compound & symmetry & system & theory & remark & cleavage energy [J/m2] \\
\hline
BiSbSe₂Te & R3m, No. 160 & 2D form, 2 layers & PBE+D3(BJ) & - & 0.43 \\
tellurantimony (antimony tritelluride) & - & 2D form, 1 layer & r²SCAN+D4 & - & 0.26 \\
W₂S₃Te & Pmn2₁, No. 31 & 2D form, 1 layer & PET-OMAD-S+D3(BJ) (machine-learned potential) & - & 0.92 \\
palladium selenite (PdSeO₃) & P2₁/m, No. 11 & 2D form, 1 layer & DFT-LDA & doubtful: it includes the strain energy of another functional's geometry & 0.37 \\
MoSSe & P-3m1, No. 164 & 2D form, 2 layers & optB88-vdW & - & 0.46 \\
Th2SeS5 & Pm & sheet, 2 layers & SevenNet-l3i5+D3(BJ) (machine-learned potential) & - & 0.32 \\
CdI2-type ferrous bromide & P-3m1, No. 164 & 2D form, 2 layers & rVV10 & - & 0.30 \\
WMo₂S₆ & Cm, No. 8 & 2D form, 2 layers & PBE+D3(BJ) & - & 0.56 \\